DFT results

a shorted capacitor of tetragonal (P4mm) BaTiO3 (001) between VN(001) electrodes (16 cation planes thick, ending in TiO2 below and BaO above, rock-salt VN strained to fit the film, abrupt single-domain model) was studied in RPBE on r2SCAN+rVV10 geometries (remark: not checked against measurements; carriers spilled into the film in r2SCAN+rVV10, so barriers and fields reflect a pinned band edge, not the interface), where its change in mean electron barrier of both interfaces on polarization reversal (Pup − P_down) equals 0.14 eV.
Within TASK on r2SCAN+rVV10 geometries, a PbZr0.5Ti0.5O3(001) thin-film capacitor (polar tetragonal P4mm phase) with Ir-terminated IrAl(001) electrodes at zero bias (short circuit) (16 cation planes thick, ending in (Zr,Ti)O2 below and PbO above, ordered alloy, CsCl-type IrAl strained to fit the film, abrupt single-domain model) (remark: not checked against measurements; the electrode is strained by up to 5.7%; sensitive to the k-mesh; carriers spilled into the film in r2SCAN+rVV10, so barriers and fields reflect a pinned band edge, not the interface) is found to have a change in mean electron barrier of both interfaces on polarization reversal (Pup − P_down) of 0.85 eV.
Within LDA on r2SCAN+rVV10 geometries, a short-circuited TiN(111)/Al0.67Sc0.33N(0001)/TiN(111) capacitor with a wurtzite film and Ti-terminated electrodes (8 cation planes thick, ordered alloy with zigzag chains of the rarer cation, rock-salt TiN strained to fit the film, single domain, with 1/3 F added for each outermost cation at its top interface) (remark: not checked against measurements; the electrode is strained by up to 5.6%; an interface reacted; a band edge is near the Fermi level in r2SCAN+rVV10, so carriers may spill into the film) is found to have a change in mean electron barrier of both interfaces on polarization reversal (Pup − P_down) of -0.10 eV.
Within RPBE on r2SCAN+rVV10 geometries, an MFM capacitor at V = 0 (film: Pca21 Hf0.5Zr0.5O2 (111), both electrodes: Ru (0001)) (6 cation planes thick, ordered alloy, hcp Ru strained to fit the film, abrupt single-domain model, polarization counted from cubic fluorite, with Ge in place of all the outermost cations at its top interface) (remark: not checked against measurements) is found to have a change in mean electron barrier of both interfaces on polarization reversal (Pup − P_down) of -0.17 eV and an areal energy difference ΔE/A (polarised up minus polarised down) of -0.28 J m-2.
Within PBEsol on r2SCAN+rVV10 geometries, a shorted MIM capacitor with a wurtzite AlN(0001) dielectric and Pt(111) electrodes (8 cation planes thick, fcc Pt strained to fit the film, abrupt single-domain model, with 1 N added for each outermost cation at its top interface) (remark: not checked against measurements; an electrode reconstructed) is found to have a change in mean electron barrier of both interfaces on polarization reversal (Pup − P_down) of -0.85 eV and an areal energy difference ΔE/A (polarised up minus polarised down) of -0.66 J m-2.
Within TASK on r2SCAN+rVV10 geometries, an MFM capacitor at V = 0 (film: Pca21 ZrO2 (001), both electrodes: Mo (110)) (8 cation planes thick, bcc Mo strained to fit the film, abrupt single-domain model, polarization counted from cubic fluorite, with 1/2 N added for each outermost cation at its top interface) (remark: not checked against measurements) is found to have a change in mean electron barrier of both interfaces on polarization reversal (Pup − P_down) of -0.44 eV.
Within LDA on r2SCAN+rVV10 geometries, an MFM capacitor at V = 0 (film: Pca21 Hf0.5Zr0.5O2 (001), both electrodes: W (110)) (8 cation planes thick, ordered alloy, bcc W strained to fit the film, abrupt single-domain model, polarization counted from cubic fluorite, with Hf in place of all the outermost cations at its top interface) (remark: not checked against measurements) is found to have a change in mean electron barrier of both interfaces on polarization reversal (Pup − P_down) of -0.01 eV and an areal energy difference ΔE/A (polarised up minus polarised down) of 0.02 J m-2.
Within PBEsol on r2SCAN+rVV10 geometries, a ferroelectric o-phase (Pca21) Hf0.5Zr0.5O2 (001) layer between two grounded Ti-terminated TiN (111) contacts (8 cation planes thick, ordered alloy, rock-salt TiN strained to fit the film, abrupt single-domain model, polarization counted from cubic fluorite, with Ta in place of the metal of the electrode's first plane at its top interface) (remark: not checked against measurements) is found to have a change in mean electron barrier of both interfaces on polarization reversal (Pup − P_down) of 0.37 eV and an areal energy difference ΔE/A (polarised up minus polarised down) of -0.19 J m-2.
a short-circuited RuAl(110)/Hf0.5Zr0.5O2(001)/RuAl(110) capacitor with a ferroelectric Pca2_1 film (8 cation planes thick, ordered alloy, CsCl-type RuAl strained to fit the film, abrupt single-domain model, polarization counted from cubic fluorite, with 1/2 O added and 1/2 H added for each outermost cation at its top interface) was studied in PBEsol on r2SCAN+rVV10 geometries (remark: not checked against measurements), where its change in mean electron barrier of both interfaces on polarization reversal (Pup − P_down) equals 0.08 eV and its areal energy difference ΔE/A (polarised up minus polarised down) equals -0.21 J m-2.
a short-circuited Pt(001)/PbZr0.5Ti0.5O3(001)/Pt(001) capacitor with a tetragonal P4mm film (16 cation planes thick, ending in (Zr,Ti)O2 below and PbO above, ordered alloy, fcc Pt strained to fit the film, abrupt single-domain model) was studied in TASK on r2SCAN+rVV10 geometries (remark: not checked against measurements), where its change in mean electron barrier of both interfaces on polarization reversal (Pup − P_down) equals -0.15 eV.
a shorted MIM capacitor with a wurtzite Al0.67Sc0.33N(0001) dielectric and Mo(110) electrodes (8 cation planes thick, ordered alloy with zigzag chains of the rarer cation, bcc Mo strained to fit the film, abrupt single-domain model, with Sc in place of all the outermost cations at its top interface) was studied in PBEsol on r2SCAN+rVV10 geometries (remark: not checked against measurements; carriers spilled into the film in r2SCAN+rVV10, so barriers and fields reflect a pinned band edge, not the interface), where its change in mean electron barrier of both interfaces on polarization reversal (Pup − P_down) equals 0.90 eV.